According to AM05, a (0001) film of Mn2Bi3 (about 9 Å thick, with Ti for the outermost Mn) (remark: doubtful: the result may owe much to the strain of another method's geometry) has a net spin moment of 0.5 μB per atom.

According to LDA, the (100) surface plane of UPb₂ (Cmmm) (d_slab = 9.0 Å) has a net spin moment of 0.2 μB per atom.

According to r2SCAN, the (112̄0) surface plane of IrCo₂ (P6̄m2) (d_slab = 7.8 Å) (remark: not the ground state) has a net spin moment of 1.5 μB per atom.

At the WC level, the (101̄0) surface plane of Cs₂SrMnBr₆ (P3̄m1) (d_slab = 20.0 Å) shows a net spin moment of 0.5 μB per atom.

According to PBEsol+U, wurtzite MnSe (remark: not the ground state) has a net spin moment of 2.5 μB per atom.

At the PBEsol level, the (100) surface plane of W₄Mn (I4/m) (d_slab = 10.3 Å) (remark: doubtful) shows a net spin moment of 0.2 μB per atom.

At the HSE06 level, a thin film exposing the (110) face of Hf₂MnRh (~9 Å thick, outermost Mn replaced by Fe) shows a net spin moment of 0.2 μB per atom.

According to MS1, AgCrTe₂ (R3̄m) has a net spin moment of 0.8 μB per atom.

At the optB88-vdW level, the (101̄1) surface plane of RhCo₄ (R3̄m) (d_slab = 6.6 Å) shows a net spin moment of 1.5 μB per atom.

At the PBEsol level, the (112̄0) surface plane of RuRhCoAl (P3m1) (d_slab = 8.2 Å) shows a net spin moment of 0.6 μB per atom.

At the PBEsol+U+D3(BJ) level, the (111) surface plane of Cs₂NpBr₆ (Fm3̄m) (d_slab = 19.0 Å) shows a net spin moment of 0.3 μB per atom.

At the HSE06 level, the (110) surface plane of Heusler MnPd₂Sn (d_slab = 6.7 Å) shows a net spin moment of 1.2 μB per atom.

According to PBEsol, CaMnSb₂ (P4/nmm) (remark: not the ground state) has a net spin moment of 0.8 μB per atom.

At the r2SCAN level, the (100) surface of Co4Ni5 (I4/mmm) (11.0 Å film) shows a net spin moment of 1.2 μB per atom.

At the PBEsol+SOC level, Hf₆MnAsP (P6̄) shows a net spin moment of 0.1 μB per atom.

According to HSE12, the (100) surface of Mn3Co (I4/mmm) (3.5 Å film) has a net spin moment of 3.6 μB per atom.